Within transition-state theory on optB88-vdW//r²SCAN+rVV10 (no better than guessing on published processes), the initial uptake of (cyclopentadienyl)tris(dimethylamido)hafnium with no inhibitor on bare Cu(111) against amorphous HfO2 having 6.7 F·nm⁻² (precursor pressure of 10 Pa) (remark: r2SCAN+rVV10 missed its lab check on sticking probabilities; first steps on ideal surfaces, not a film's selectivity; one patch of a glass that a learned potential made; the limits are for a further step that takes 1 s or no time; the slab has a lower form; this approach missed its lab check on selectivity; uptake on Cu(111) may be too high; uptake on fluorinated HfO2 may be too high) is found to have a lower limit of the decadic logarithm of the Cu(111)/fluorinated HfO2 uptake rate ratio at 350 °C of -1.6 and an upper limit of log10 of the uptake rate on Cu(111) over that on fluorinated HfO2 at 350 °C of 0.9.